{"formula": "CuNi9O10", "sg": "P-1, No. 2", "xc": "spin-polarised G0W0 from HSE06 (with r2SCAN+U's spin-orbit coupling added)", "margin from the conduction edge up to the lowest empty d level by G0W0 from HSE06 with spin-orbit coupling [eV]": 0.00}